Calculated properties

* InGaZnO₄ in the amorphous state, Zn atom (bonded to 4 O at 1.90 to 2.19 Å), defect-free, quenched sample 2: HSE06 on r2SCAN geometries (remark: such values missed their lab check; a learned potential made the glass) quadrupole coupling C_Q of ⁶⁷Zn -33.2 MHz